Computed values

rhombohedral Ru₄HgPb₃O₁₄ (R3̄m) by r²SCAN → formation energy -1.14 eV/atom
Tl32BiO3(PO4)(P2O7)7 (P3m1) by HSE06 → calculated band gap 2.18 eV